First-principles data

Pt₃SSeTe₄ [R3, rhombohedral] was studied in HSE06+D3(BJ), where its computed energy gap equals 0.00 eV.
Within r2SCAN meta-GGA, GeRhY₂ [Amm2, orthorhombic] (at the lattice parameters of Y₂AuGe) (remark: without LO-TO splitting) is found to have a highest phonon wavenumber at q = 0 (without LO–TO splitting) of 183 cm⁻¹.
Within DFT-LDA, CdPb3SSeTe2 [Cm] is found to have a B0 of 36 GPa.
Re₃S₆Te₂W [P3m1, trigonal] was studied in HSE06 hybrid DFT, where its density of electronic states g(E) within roughly 0.4 eV on either side of the Fermi level equals 0.340 states/eV per atom.